Computed values

sodium scandium telluride NaScTe2 in P63/mmc
functional: r2SCAN
K0: 36 GPa

MnSe in P63/mmc, spins up-up-down-down
functional: PBEsol
density of electronic states g(E) within roughly 0.4 eV on either side of the Fermi level: 0.722 states/eV per atom
max. atomic spin moment ms: 3.624 μ_B
E − E(FM start): -38.86 meV per Mn atom